{"formula": "Ca₂CuFeO₄", "sg": "P4/mmm, #123", "case": "+3.6% (001) biaxial strain", "xc": "RPBE", "near-Fermi-level density of states (DOS, window half-width ≈ 0.2 eV) [states/eV per atom]": 0.220, "spin polarization P close to the Fermi level [%]": -36.34, "maximum atom-resolved spin moment [μ_B]": 3.191}
{"formula": "Li₄TaRh₃O₈", "sg": "R-3m, #166", "xc": "PET-OMat-S (machine-learned potential)", "remark": "without LO-TO splitting", "highest Γ-point phonon frequency [1/cm]": 563}
{"formula": "YLuAl₂O₆", "sg": "P-3m1, #164", "xc": "revTPSS", "remark": "doubtful: it includes the strain energy of another functional's geometry", "heat of formation [eV/atom]": -3.33}
{"formula": "Al₂InN₃", "sg": "Cmc2₁, #36", "case": "+1.5% (001) biaxial strain", "xc": "HSE06@PBE", "calculated Eg^dir [eV]": 3.097}